Relaxed structures from a DFT study of cleavage through a sheet of interstitial C in the (10-10) plane of TaN (P-6m2); WC-type structure, 2.95 C per nm² or 1 per 4 primitive cells of the plane, neutral cell, cut between atomic planes 1.70 Å apart, with N outermost on one side and Ta on the other

They can include metastable forms, forms that only their symmetry keeps from distorting, and reference structures, such as a clean host or a free molecule. Many lattices were held, and may come from another functional. Learned potentials proposed many of the starting structures, and made any amorphous part.

A slab (1 C, 20 N and 20 Ta atoms), relaxed in r2SCAN with the first 8 atoms held:
41
Lattice="0 -5.8717 0 5.7692 -2.9358 0 0 0 23.5" pbc="T T F"
Ta 5.768 -7.339 11.335
Ta 2.884 -4.403 11.335
Ta 5.768 -4.403 11.335
Ta 2.884 -1.467 11.335
N 1.441 -5.871 12.183
N 4.326 -5.871 12.183
N 1.441 -2.935 12.183
N 4.326 -2.935 12.183
N 1.441 -2.935 5.558
Ta 2.877 -7.332 6.253
Ta 0.006 -4.41 6.253
Ta 2.877 -4.41 6.253
Ta 0.006 -1.46 6.253
N 1.441 -5.871 7.076
N 4.342 -5.871 7.066
C 1.441 -2.935 7.127
N 4.31 -2.935 7.066
Ta 0 -5.871 8.773
Ta 2.882 -5.871 8.773
Ta 5.753 -5.871 8.783
Ta 2.899 -2.935 8.783
N 4.326 -7.339 9.628
N 1.441 -4.402 9.627
N 4.326 -4.403 9.628
N 1.441 -1.468 9.627
Ta 2.884 -5.871 13.887
Ta 5.768 -5.871 13.888
Ta 2.884 -2.935 13.888
Ta 5.768 -2.935 13.887
N 4.326 -7.339 14.723
N 1.441 -4.403 14.722
N 4.326 -4.403 14.723
N 1.441 -1.467 14.722
Ta 5.768 -7.339 16.484
Ta 2.884 -4.403 16.484
Ta 5.768 -4.403 16.484
Ta 2.884 -1.467 16.484
N 1.441 -5.871 17.08
N 4.326 -5.871 17.081
N 1.441 -2.935 17.081
N 4.326 -2.935 17.081

A slab (1 C, 20 N and 20 Ta atoms), relaxed in r2SCAN with the first 8 atoms held:
41
Lattice="0 -5.8717 0 5.7692 -2.9358 0 0 0 23.5" pbc="T T F"
Ta 2.888 -7.34 11.335
Ta 0.003 -4.404 11.335
Ta 2.888 -4.404 11.335
Ta 0.003 -1.468 11.335
N 1.446 -5.872 12.183
N 4.33 -5.872 12.183
N 1.446 -2.936 12.183
N 4.33 -2.936 12.183
N 0.003 -2.141 5.645
N 0.003 -5.09 5.689
N 2.914 -5.094 5.747
N 2.862 -2.158 5.747
Ta 1.507 -6.515 6.077
Ta 4.269 -3.579 6.077
Ta 4.359 -6.576 6.354
Ta 1.417 -3.64 6.354
C 0.003 -1.816 7.128
Ta 0.003 -0.019 8.663
Ta 2.87 -5.827 8.775
Ta 2.906 -2.891 8.775
Ta 0.003 -2.986 8.859
N 4.317 -4.382 9.617
N 1.459 -1.446 9.617
N 4.333 -7.333 9.656
N 1.443 -4.397 9.656
Ta 0.003 -5.872 13.887
Ta 2.888 -5.872 13.89
Ta 0.003 -2.935 13.89
Ta 2.888 -2.936 13.89
N 4.331 -7.34 14.724
N 1.445 -4.404 14.724
N 4.331 -4.403 14.724
N 1.445 -1.467 14.724
Ta 2.888 -7.34 16.486
Ta 0.003 -4.405 16.485
Ta 2.888 -4.404 16.486
Ta 0.003 -1.468 16.485
N 1.446 -5.871 17.084
N 4.33 -5.871 17.084
N 1.446 -2.935 17.084
N 4.33 -2.936 17.084

A slab (1 C, 20 N and 20 Ta atoms), relaxed in r2SCAN with the first 8 atoms held:
41
Lattice="0 -5.8717 0 5.7692 -2.9358 0 0 0 23.5" pbc="T T F"
Ta 0 -4.404 11.335
Ta 2.885 -4.404 11.335
Ta 0 -1.468 11.335
Ta 2.885 -1.468 11.335
N 1.442 -5.871 12.183
N 4.327 -5.871 12.183
N 1.442 -2.936 12.183
N 4.327 -2.936 12.183
N 5.688 -8.748 5.549
N 2.858 -5.815 5.525
Ta 1.393 -4.309 5.491
N 5.7 -5.743 5.579
N 2.846 -2.805 5.556
Ta 1.383 -1.36 6.141
Ta 4.262 -7.238 6.189
Ta 4.267 -4.303 6.196
C 1.434 -4.371 7.515
Ta 0.02 -5.846 8.748
Ta 2.861 -5.847 8.746
Ta 0.022 -2.953 8.749
Ta 2.86 -2.951 8.749
N 4.365 -7.333 9.61
N 4.285 -4.397 9.609
N 1.44 -1.462 9.606
N 1.442 -4.403 9.797
Ta 2.885 -5.875 13.898
Ta 0.001 -2.938 13.898
Ta 2.885 -2.938 13.898
Ta 0.001 -0.003 13.898
N 4.328 -7.342 14.732
N 1.443 -4.406 14.73
N 4.327 -4.406 14.732
N 1.443 -1.47 14.735
Ta 0.001 -4.407 16.493
Ta 2.886 -4.407 16.493
Ta 0.002 -1.472 16.495
Ta 2.885 -1.472 16.495
N 1.443 -5.875 17.095
N 4.328 -5.875 17.095
N 1.443 -2.94 17.096
N 4.328 -2.94 17.095

A periodic cell of the crystal with a sheet of the guest (1 C, 20 N and 20 Ta atoms), relaxed in r2SCAN with its height free:
41
Lattice="0 -5.8717 0 5.7692 -2.9358 0 0 -1.4679 12.8951" pbc="T T T"
Ta 5.766 -7.331 0.882
Ta 2.829 -4.395 0.878
Ta 2.953 -7.33 0.96
Ta 5.635 -4.394 0.965
N 1.41 -5.883 1.753
N 4.291 -5.873 1.774
N 1.41 -2.906 1.752
N 4.291 -2.916 1.775
Ta 5.74 -8.793 3.47
Ta 2.847 -5.857 3.467
Ta 5.74 -5.868 3.47
Ta 2.847 -2.932 3.467
N 4.291 -7.33 4.32
N 1.407 -4.395 4.321
N 4.294 -4.395 4.318
N 1.408 -1.459 4.318
Ta 2.849 -7.332 6.012
Ta 5.732 -7.329 6.014
Ta 2.849 -4.393 6.014
Ta 5.733 -4.396 6.012
N 4.287 -8.798 6.861
N 1.405 -5.863 6.861
N 4.291 -5.863 6.86
N 1.407 -2.926 6.865
Ta 5.735 -8.798 8.541
Ta 2.843 -5.862 8.543
Ta 5.731 -5.862 8.569
Ta 2.846 -2.926 8.57
N 1.407 -7.326 9.442
N 4.283 -7.326 9.396
N 1.407 -4.399 9.441
N 4.284 -4.398 9.396
Ta 5.683 -7.372 11.094
Ta 2.905 -7.291 11.109
Ta 2.906 -4.434 11.108
Ta 5.684 -4.353 11.095
N 4.383 -8.799 12.039
N 1.412 -5.863 11.978
N 4.218 -5.863 12.014
C 0.805 -2.928 12.108
N 2.086 -2.928 12.105

A periodic cell of the crystal with a sheet of the guest (1 C, 20 N and 20 Ta atoms), relaxed in r2SCAN with its height free:
41
Lattice="0 -5.8717 0 5.7692 -2.9358 0 0 -1.4679 12.9502" pbc="T T T"
Ta 0.009 -4.406 0.927
Ta 2.874 -4.406 0.927
Ta 2.945 -7.342 1.033
Ta 5.708 -4.407 1.033
N 4.326 -5.874 1.809
N 4.327 -2.938 1.809
N 1.442 -5.852 1.867
N 1.442 -2.96 1.867
Ta 0.001 -5.867 3.529
Ta 2.883 -5.867 3.529
Ta 0.001 -2.945 3.528
Ta 2.883 -2.945 3.528
N 4.325 -7.342 4.375
N 1.442 -4.406 4.384
N 4.328 -4.406 4.375
N 1.442 -1.47 4.38
Ta 2.884 -7.342 6.07
Ta 5.768 -7.34 6.072
Ta 2.885 -4.404 6.072
Ta 0 -1.471 6.07
N 4.324 -8.809 6.924
N 1.442 -5.874 6.918
N 4.329 -5.873 6.924
N 1.442 -2.937 6.911
Ta 5.767 -8.809 8.614
Ta 2.886 -5.873 8.614
Ta 0.002 -2.937 8.612
Ta 2.882 -2.937 8.612
N 1.442 -7.305 9.416
N 1.442 -4.44 9.416
N 4.326 -7.34 9.496
N 4.327 -4.405 9.496
Ta 5.747 -7.358 11.183
Ta 2.907 -7.322 11.183
Ta 2.906 -4.422 11.183
Ta 5.746 -4.386 11.183
N 1.442 -2.934 11.349
N 1.442 -5.874 12.043
N 4.318 -8.809 12.111
N 4.335 -5.873 12.111
C 1.442 -2.945 12.65
